DFT results

LaCoIn2Te [No. 123]
functional: r2SCAN+rVV10
size of the Co NMR quadrupolar coupling CQ: 137 MHz
highest-frequency Co NQR line: 29.4 MHz
Vzz(In): -44.1 ×10²¹ V/m²
indium electric field gradient (EFG) asymmetry parameter: 0.00
size of the In NMR quadrupolar coupling CQ: 824 MHz
highest-frequency In NQR line: 137 MHz

ZrNbCr4 [No. 216]
functional: r²SCAN
shortest Cr–Cr distance: 2.47 Å
minimum niobium–chromium bond distance d_min: 2.90 Å
minimum zirconium–chromium bond distance d_min: 2.91 Å

CuNiV4O12 [No. 5]
functional: r2SCAN+U shifted to the HSE06 gap
refractive index n (λ → ∞): 2.05
high-frequency dielectric constant: 4.22
refractive index at a wavelength of 589 nm: 2.11
long-wavelength Δn: 0.137
birefringence at 589 nm: 0.149
Abbe's number: 25

Ba3ZnFe2O9 [No. 164]
functional: r2SCAN+U
electron occupation of the 2p subshell per oxygen atom: 5.1
band center ε_2p − EF of occupied O states: -1.94 eV